We ran harmonic transition-state theory on rev-vdW-DF2 on HCOOH(a) → HCO(a) + OH(a) on chlorine-precovered molybdenum (110) at 5.3 Cl nm⁻² (1.12 nm² cell) (remark: this method missed its lab check on clean surfaces' barriers; the layer rearranges into a higher form than its reference, and a lower one may exist) and found that its log10 of the forward rate constant in s⁻¹ (200 °C) is 10.6, its log10 of the forward rate constant in s⁻¹ (300 °C) is 11.1, its log10 of the forward rate constant in s⁻¹ (400 °C) is 11.4 and its log10 of the backward rate constant in s⁻¹ (300 °C, per site at unit coverages) is -1.9.

When the reaction Ru(dmpd)* → Ru* + dmpd* on Ru(10-11) (dmpd: 2,4-dimethylpentadienyl) is calculated with harmonic transition-state theory on rev-vdW-DF2 (remark: this method missed its lab check on barriers; no saddle, as the path falls straight to the products), the log10 of the forward rate constant in s⁻¹ (200 °C) is 9.2, the log10 of the forward rate constant in s⁻¹ (300 °C) is 9.9, the log10 of the forward rate constant in s⁻¹ (400 °C) is 10.4 and the log10 of the backward rate constant in s⁻¹ (300 °C, per site at unit coverages) is 8.4.